Rh (Fm-3m) (in compression along [110], other stresses relaxed) was studied in RPBE (remark: past the first instability in r2SCAN), where its true compressive stress at 12% compression equals 77.0 GPa, its true compressive stress at 14% compression equals 91.7 GPa, its true compressive stress at 16% compression equals 103.2 GPa, its true compressive stress at 17% compression equals 112.2 GPa, its true compressive stress at 17.5% compression equals 113.3 GPa and its true compressive stress at 18% compression equals 112.4 GPa.
germanium telluride (R3m, #160) (polar rhombohedral structure, in compression along [10-10], other stresses relaxed) was studied in r2SCAN meta-GGA (remark: past the first instability in r2SCAN), where its true compressive stress at 20% compression equals 8.47 GPa, its true compressive stress at 21% compression equals 8.75 GPa, its true compressive stress at 21.7% compression equals 8.82 GPa, its true compressive stress at 22% compression equals 8.81 GPa, its true compressive stress at 22.5% compression equals 8.63 GPa and its true compressive stress at 23% compression equals 8.30 GPa.
Within DFT (PBEsol), niobium nitride (Fm-3m, #225) (compressive loading in the [110] direction, uniaxial stress state) (remark: in r2SCAN the structure is unstable, or nearly so, even before it's strained) is found to have a true compressive stress at 7% compression of 17.1 GPa and a true compressive stress at 8% compression of 15.1 GPa.
Within DFT (PBEsol), cadmium telluride (F-43m, #216) (compressive loading in the [100] direction, uniaxial stress state) is found to have a true compressive stress at 24% compression of 2.54 GPa, a true compressive stress at 26% compression of 2.64 GPa and a true compressive stress at 28% compression of 2.74 GPa.